r²SCAN+rVV10 run on fluorinated wurtzite ZnO (10-10) surface with an F coverage of 11.9 nm⁻², ligand transfer F* + SiH2Cl2 → Cl* + SiH2FCl, which hands Cl to a top Zn atom (originally bonded to 4 F and 1 O), surface area of 1.34 nm² per cell (remark: the surface is metastable, as it has a lower form) finished: length of the new Cl-Zn bond in the product = 2.29 Å